Computed values

W3NbS7Se (P3m1, No. 156), neutral missing W atom (site 1 of 3), 36 atoms/cell by vdW-DF-cx => electronic density of states near the Fermi level (within about 0.4 eV) 0.370 states/eV per atom
CoRu5Ta2 (P4/mmm, No. 123) by r²SCAN => electronic density of states near the Fermi level (within about 0.4 eV) 1.089 states/eV per atom
MgPSe3, Te dopant on a Se site in a sheet, 1 in every 24 substituted by SCAN+rVV10 => EA 3.75 eV
ordered Mg0.4Cd0.6S (R3m, No. 160), Ag dopant on a Mg site (site 1 of 2), 1 in every 8 substituted by r2SCAN+D4 => total spin moment per cell 0.998 μB, max. atomic spin moment m_s 0.188 μB
Ta2NiS4 (P-3m1), sheet, 1 layer by DFT-LDA => electronic density of states near the Fermi level (within about 0.2 eV) 0.546 states/eV per atom, max. atomic spin moment m_s 0.000 μB
TaS2 (R-3m, No. 166), Mg dopant on a Ta site, 1 in every 8 substituted by optB88-vdW (remark: doubtful) => electronic density of states near the Fermi level (within about 0.4 eV) 0.373 states/eV per atom
Cr3CAs (Cmcm, No. 63), neutral antisite Cr on the As sublattice, 30 atoms/cell by r²SCAN (remark: not the ground state; doubtful: the cells may be in different spin or electronic states, so their differences needn't come from the stated change) => electronic density of states near the Fermi level (within about 0.4 eV) 0.734 states/eV per atom, electron spin polarization in an energy window around E_F 10.78 %, total spin moment per cell 17.61 μB, max. atomic spin moment m_s 2.248 μB
CoCuSn4 (R-3m), (11-20) surface, 4.4 Å film by GGA-PBEsol => electron work function 4.36 eV
IrV11 (001) (Immm, No. 71), 12.5 Å thin film by vdW-DF-C09 => electron work function 4.44 eV
Nb2TiSi6 (001) (C222, No. 21), 19.7 Å thin film by MGGAC => electron work function 4.00 eV
Mo2WNb3, (001) slab, around 14 Å thick, {110} surface in the parent cubic setting, substitutional Co on the outermost Mo sites by GGA-PBEsol => avg. NN distance r_NN 2.663 Å, thickness d from the bottommost to the topmost atom 11.09 Å, nearest-neighbour separation between a substitutional atom and the host film 2.519 Å
SnPtNb14 (Cmmm, No. 65), neutral antisite Pt on the Nb sublattice (site 2 of 6), 32 atoms/cell by r²SCAN (remark: doubtful: the result may have an error that comes from the set-up or the analysis) => mean radial displacement of the defect's first coordination shell (positive outward) 0.020 Å
NbHf2C3 (I4/mmm, No. 139), neutral antisite Nb on the Hf sublattice, 30-atom supercell, referenced to the pure elements by HSE (remark: doubtful: it includes the strain energy of another functional's geometry) => ΔE_f 0.88 eV
Cu2NiIr (110) (P4mm, No. 99), 9.2 Å thin film by r2SCAN+rVV10 => surface energy σ 2.71 J m⁻²
CuCoTi2 (110) (P4mm, No. 99), 4.3 Å thin film by GGA-PBEsol => electron work function 4.28 eV
chalcopyrite CdGeP2 (I-42d) by GGA-PBEsol => shear modulus (VRH average) 37.31 GPa, VRH Young's modulus 95.98 GPa, C11 111.0 GPa, C12 57.13 GPa, C13 59.25 GPa, C33 101.2 GPa
Ga7Cu2Y3 (C2/m, No. 12), neutral missing Cu atom, 36-atom supercell, referenced to the pure elements by PET-MAD-S 1.6 (machine-learned potential) => ΔE_f 0.25 eV
Ru5Ir (P-62m), (10-10) surface, 12.1 Å film by r2SCAN+SOC => electron work function 4.38 eV
Zr10Mo10B2C13 (P1), middle pair by vdW-DF2 (remark: doubtful: it includes the strain energy of another functional's geometry) => E_int of the pair (< 0 for attraction) 0.309 eV
Au8PdMg2 (C2/m, No. 12) by GGA-PBEsol => electronic density of states near the Fermi level (within about 0.4 eV) 0.280 states/eV per atom, shear modulus (VRH average) 39.75 GPa, VRH Young's modulus 109.5 GPa, Poisson's ratio from the Hill-averaged bulk and shear moduli 0.377, longitudinal acoustic velocity (polycrystalline average) 3.588 km/s, aggregate shear-wave velocity V_S 1.593 km/s
ordered SnCdSTe0.75Se0.25 (Fmm2, No. 42) by MACE-MPA-0 (machine-learned potential) => volume per atom 26.5 A^3/atom
TaTi4N4 (100) (I4/m, No. 87), 10.0 Å thin film by HISS => calculated VBM–CBM gap 0.00 eV
CdI2-type SiS2 by PBEsol+D3 => calculated widest band gap in the vicinity of the Fermi level 1.238 eV, calculated E_LUMO − E_HOMO 1.238 eV
NiPt2Y3 (100) (P21/m, No. 11), 10.9 Å thin film by MACE-MPA-0 (machine-learned potential) => surface energy σ 0.91 J m⁻²